{"compound": "perovskite SrTiO3", "system": "(111) film clamped to the lattice of CaRuO3, space group P-1, pseudocubic axes a ≤ b ≤ c, single domain at 0 K and fixed strain", "method": "PBEsol", "remark": "the same calculation in r2SCAN+rVV10 missed its lab check; a very soft mode makes the permittivity uncertain normal to the film; functionals disagree over twofold along one direction; omits the quantum motion that keeps real SrTiO3 non-polar", "mean zero-frequency dielectric permittivity ε(0)": 470, "static relative permittivity along the film normal": 750, "static dielectric tensor component εaa": 510, "static dielectric constant along b": 479, "static permittivity parallel to the c axis": 421}
{"compound": "monoclinic ZrO2, space group P21/c, with Si on 6.25% and Ce on 6.25% of cation sites", "system": "fully relaxed, single Zr28Si2Ce2O64 SQS", "method": "LDA", "remark": "the monoclinic phase is strongly distorted", "εr^S (static, mean)": 19.6, "lowest principal clamped static permittivity ε^S": 17.4, "intermediate principal low-frequency dielectric constant at constant strain, ionic plus electronic": 19.5, "largest eigenvalue of the static dielectric tensor at fixed strain": 22.0}
{"compound": "polar orthorhombic HfO2 (space group 29) with cation-site Be at 3.12% and compensating O vacancies on 1.56% of the O sublattice", "system": "(111)-oriented film at +2% biaxial strain, single Hf31BeO63 special quasirandom structure", "method": "LDA", "remark": "not checked against measurements", "εr^S (static, mean)": 23.1, "static relative permittivity εr along the film normal at constant strain": 22.9, "⟨ε∞⟩": 5.04, "static dielectric constant along the long a axis at fixed strain": 19.8, "constant-strain static dielectric constant, b-axis component": 25.0, "static dielectric constant along the polar c axis at fixed strain": 24.4}
{"compound": "charge-compensated Sm-doped tetragonal ZrO2 (P42/nmc) with Sm on 18.8% of cation sites and vacancies on 4.69% of O sites", "system": "fully relaxed, single Zr26Sm6O61 SQS", "method": "r2SCAN+rVV10", "remark": "this method missed its lab check; the tetragonal cell is distorted, and is tetragonal only on average; the cell is held, and may deform if free; nearer to cubic than to tetragonal", "εr^S (static, mean)": 43.0, "lowest principal clamped static permittivity ε^S": 31.1, "intermediate principal low-frequency dielectric constant at constant strain, ionic plus electronic": 41.7, "largest eigenvalue of the static dielectric tensor at fixed strain": 56.2}
{"compound": "Ge-doped m-ZrO2 (P21/c), 6.25 cat% Ge", "system": "Zr30Ge2O64 SQS supercell, one configuration, matched to the polar phase's (001) plane at +2% biaxial strain, own lowest-energy orientation", "method": "r2SCAN+rVV10", "remark": "not checked against measurements", "εr^S (static, mean)": 20.1, "εr,⊥ (static, clamped), long axis and twofold axis in the film's plane": 22.4, "⟨ε∞⟩": 4.82, "lowest principal clamped static permittivity ε^S": 17.3, "intermediate principal low-frequency dielectric constant at constant strain, ionic plus electronic": 20.6, "largest eigenvalue of the static dielectric tensor at fixed strain": 22.4}
{"compound": "monoclinic (P21/c) Hf0.5Zr0.5O2 with Ge on 6.25% of the cation sites and Ti on 6.25% of the cation sites", "system": "stress-free, one quasi-random Hf14Zr14Ge2Ti2O64 cell", "method": "LDA", "εr^S (static, mean)": 20.1, "lowest principal clamped static permittivity ε^S": 16.5, "intermediate principal low-frequency dielectric constant at constant strain, ionic plus electronic": 20.7, "largest eigenvalue of the static dielectric tensor at fixed strain": 23.0}
{"compound": "monoclinic HfO2, space group P21/c, doped with calcium (6.25% of cation sites) and containing 3.12% compensating oxygen vacancies", "system": "Hf30Ca2O62 SQS supercell, one configuration, matched to the polar phase's (001) plane at -2% biaxial strain, own lowest-energy orientation", "method": "r2SCAN+rVV10", "remark": "not checked against measurements", "εr^S (static, mean)": 16.1, "ε⊥ at constant strain (long axis ∥ film normal, twofold axis in the film plane)": 14.4, "⟨ε∞⟩": 4.49, "lowest principal clamped static permittivity ε^S": 14.0, "intermediate principal low-frequency dielectric constant at constant strain, ionic plus electronic": 16.9, "largest eigenvalue of the static dielectric tensor at fixed strain": 17.5}
{"compound": "Sr/F co-substituted rutile TiO2 (1 Ti-site Sr and 2 O-site F per 8 f.u.)", "system": "stress-free orthorhombic cell (Imm2), most stable ordering examined, axes of the rutile prototype with a ≤ b, constant-strain values for one domain at 0 K", "method": "r2SCAN+rVV10 with PBEsol's Born charges and ε∞", "remark": "this method missed its lab check; undoped rutile TiO2 comes out much too soft", "mean zero-frequency dielectric permittivity ε(0)": 33.8, "static dielectric tensor component εaa": 35.4, "static dielectric constant along b": 35.4, "static permittivity parallel to the c axis": 30.6}
{"compound": "charge-compensated Y-doped tetragonal Hf0.5Zr0.5O2 (P42/nmc) with Y on 6.25% of cation sites and vacancies on 1.56% of O sites", "system": "Hf15Zr15Y2O63 SQS supercell, one configuration, matched to the polar phase's (111) plane at +1% biaxial strain, own lowest-energy orientation", "method": "PBEsol", "remark": "the same calculation in r2SCAN+rVV10 missed its lab check; the tetragonal cell is distorted, and is tetragonal only on average", "εr^S (static, mean)": 37.0, "clamped out-of-plane static dielectric constant, with the fourfold axis tilted about 55° from the normal": 30.3, "lowest principal clamped static permittivity ε^S": 21.6, "intermediate principal low-frequency dielectric constant at constant strain, ionic plus electronic": 36.5, "largest eigenvalue of the static dielectric tensor at fixed strain": 53.0}
{"compound": "polar orthorhombic (Pca21) ZrO2 with La on 12.5% of the cation sites and Nb on 12.5% of the cation sites", "system": "stress-free, one quasi-random Zr24La4Nb4O64 cell", "method": "LDA", "remark": "linear only in small fields; functionals disagree widely", "εr^S (static, mean)": 34.5, "static dielectric constant along the long a axis at fixed strain": 24.4, "constant-strain static dielectric constant, b-axis component": 33.5, "static dielectric constant along the polar c axis at fixed strain": 45.5}
{"compound": "polar orthorhombic (Pca21) Hf0.5Zr0.5O2 with Be on 3.12% of the cation sites and compensating vacancies on 1.56% of the O sites", "system": "(001) film at -2% biaxial strain, one quasi-random Zr16Hf15BeO63 cell", "method": "PBEsol", "remark": "not checked against measurements", "εr^S (static, mean)": 22.6, "static relative permittivity εr along the film normal at constant strain": 24.7, "⟨ε∞⟩": 5.25, "static dielectric constant along the long a axis at fixed strain": 19.4, "constant-strain static dielectric constant, b-axis component": 23.8, "static dielectric constant along the polar c axis at fixed strain": 24.7}
{"compound": "P42/nmc-phase ZrO2 with 6.25% Y and 3.12% Ce cation substitution, compensated by vacancies on 1.56% of the O sites", "system": "fully relaxed, single Zr29Y2CeO63 SQS", "method": "HSE06", "remark": "the same calculation in r2SCAN+rVV10 missed its lab check", "εr^S (static, mean)": 42.2, "lowest principal clamped static permittivity ε^S": 22.4, "intermediate principal low-frequency dielectric constant at constant strain, ionic plus electronic": 49.3, "largest eigenvalue of the static dielectric tensor at fixed strain": 54.9}
{"compound": "P21/c ZrO2 co-doped with 3.12% Al on the cation sublattice and 1.56% F on the anion sublattice", "system": "fully relaxed, single Zr31AlO63F SQS", "method": "HSE06", "εr^S (static, mean)": 19.0, "lowest principal clamped static permittivity ε^S": 16.1, "intermediate principal low-frequency dielectric constant at constant strain, ionic plus electronic": 19.8, "largest eigenvalue of the static dielectric tensor at fixed strain": 21.0}
{"compound": "tetragonal (P42/nmc) Hf0.5Zr0.5O2 with Ga on 12.5% of the cation sites and Ta on 12.5% of the cation sites", "system": "stress-free, one quasi-random Hf12Zr12Ga4Ta4O64 cell", "method": "PBEsol", "remark": "the same calculation in r2SCAN+rVV10 missed its lab check; the tetragonal cell is distorted, and is tetragonal only on average; the cell is held, and may deform if free; linear only in small fields", "εr^S (static, mean)": 44.2, "lowest principal clamped static permittivity ε^S": 18.9, "intermediate principal low-frequency dielectric constant at constant strain, ionic plus electronic": 41.7, "largest eigenvalue of the static dielectric tensor at fixed strain": 72.0}
{"compound": "tetragonal (P42/nmc) Hf0.5Zr0.5O2 with Mg on 6.25% of the cation sites and compensating vacancies on 3.12% of the O sites", "system": "stress-free, one quasi-random Hf15Zr15Mg2O62 cell", "method": "r2SCAN", "remark": "the same calculation in r2SCAN+rVV10 missed its lab check; the tetragonal cell is distorted, and is tetragonal only on average", "εr^S (static, mean)": 30.8, "lowest principal clamped static permittivity ε^S": 20.4, "intermediate principal low-frequency dielectric constant at constant strain, ionic plus electronic": 32.0, "largest eigenvalue of the static dielectric tensor at fixed strain": 40.1}
{"compound": "ZrO2 (polar orthorhombic, Pca2_1) co-doped with Gd on 6.25% and Ti on 3.12% of cation sites, with charge-compensating vacancies on 1.56% of the O sublattice", "system": "fully relaxed, single Zr29Gd2TiO63 SQS", "method": "LDA", "εr^S (static, mean)": 26.8, "static dielectric constant along the long a axis at fixed strain": 21.7, "constant-strain static dielectric constant, b-axis component": 27.4, "static dielectric constant along the polar c axis at fixed strain": 31.4}
{"compound": "P21/c Hf0.5Zr0.5O2 with N substituting on 6.25% of anion sites, charge-balanced by O vacancies at 3.12% site concentration", "system": "fully relaxed, single Hf16Zr16O58N4 SQS", "method": "r2SCAN+rVV10", "εr^S (static, mean)": 18.2, "lowest principal clamped static permittivity ε^S": 15.8, "intermediate principal low-frequency dielectric constant at constant strain, ionic plus electronic": 19.2, "largest eigenvalue of the static dielectric tensor at fixed strain": 19.5}
{"compound": "anatase cell of 8 TiO2 units with 2 La and 1 Mo occupying Ti positions", "system": "energetically most favorable arrangement found, stress-free cell (P1), referred to ideal anatase axes with a ≤ b, mechanically clamped single-domain response at 0 K", "method": "LDA", "remark": "the same calculation in r2SCAN+rVV10 missed its lab check; the anatase cell is probably only metastable; the anatase cell is partly reconstructed", "mean zero-frequency dielectric permittivity ε(0)": 28.9, "static dielectric tensor component εaa": 38.2, "static dielectric constant along b": 31.8, "static permittivity parallel to the c axis": 16.7}
{"compound": "polar orthorhombic (Pca21) HfO2 with Gd on 6.25% of the cation sites and Ta on 6.25% of the cation sites", "system": "stress-free, one quasi-random Hf28Gd2Ta2O64 cell", "method": "LDA", "εr^S (static, mean)": 21.9, "static dielectric constant along the long a axis at fixed strain": 19.6, "constant-strain static dielectric constant, b-axis component": 24.5, "static dielectric constant along the polar c axis at fixed strain": 21.6}
{"compound": "tetragonal (P42/nmc) Hf0.5Zr0.5O2 with Sr on 6.25% of the cation sites and compensating vacancies on 3.12% of the O sites", "system": "clamped to the polar phase's (111) plane at 0% biaxial strain, in its own lowest orientation, one quasi-random Hf15Zr15Sr2O62 cell", "method": "r2SCAN+rVV10", "remark": "this method missed its lab check; the tetragonal cell is distorted, and is tetragonal only on average", "εr^S (static, mean)": 32.4, "clamped out-of-plane static dielectric constant, with the fourfold axis tilted about 55° from the normal": 33.4, "lowest principal clamped static permittivity ε^S": 24.3, "intermediate principal low-frequency dielectric constant at constant strain, ionic plus electronic": 33.5, "largest eigenvalue of the static dielectric tensor at fixed strain": 39.6}
{"compound": "monoclinic Hf0.5Zr0.5O2, space group P21/c, with Y on 12.5% and Nb on 12.5% of cation sites", "system": "fully relaxed, single Hf12Zr12Y4Nb4O64 SQS", "method": "r2SCAN", "εr^S (static, mean)": 20.5, "lowest principal clamped static permittivity ε^S": 16.6, "intermediate principal low-frequency dielectric constant at constant strain, ionic plus electronic": 21.4, "largest eigenvalue of the static dielectric tensor at fixed strain": 23.6}
{"compound": "monoclinic (P21/c) HfO2 with Ti on 6.25% of the cation sites", "system": "clamped to the polar phase's (111) plane at -2% biaxial strain, in its own lowest orientation, one quasi-random Hf30Ti2O64 cell", "method": "PBEsol", "remark": "not checked against measurements; the monoclinic phase is strongly distorted", "εr^S (static, mean)": 22.3, "εzz(0) at fixed strain, z along the film normal, long axis ≈55° and twofold axis ≈55° from z, z within its acute angle": 21.0, "⟨ε∞⟩": 5.06, "lowest principal clamped static permittivity ε^S": 15.8, "intermediate principal low-frequency dielectric constant at constant strain, ionic plus electronic": 21.6, "largest eigenvalue of the static dielectric tensor at fixed strain": 29.4}
{"compound": "tetragonal P42/nmc HfO2 with Sn substituting 3.12% of the cations", "system": "fully relaxed, single Hf31SnO64 SQS", "method": "LDA", "remark": "the same calculation in r2SCAN+rVV10 missed its lab check; functionals disagree widely", "εr^S (static, mean)": 59.7, "lowest principal clamped static permittivity ε^S": 21.9, "intermediate principal low-frequency dielectric constant at constant strain, ionic plus electronic": 77.4, "largest eigenvalue of the static dielectric tensor at fixed strain": 79.8}
{"compound": "(111)-oriented SrTiO3/BaTiO3 perovskite superlattice", "system": "alternating 1 and 3 cation layers, zero-stress cell, space group R3m, pseudocubic axes a ≤ b ≤ c, single domain, 0 K, constant strain", "method": "LDA", "remark": "the same calculation in r2SCAN+rVV10 missed its lab check; functionals disagree over twofold along one direction; the cell is polar, so this may be a frozen ferroelectric's response; omits the quantum motion that keeps real SrTiO3 non-polar", "mean zero-frequency dielectric permittivity ε(0)": 156, "out-of-plane static dielectric constant": 84.9, "static dielectric tensor component εaa": 170, "static dielectric constant along b": 149, "static permittivity parallel to the c axis": 149}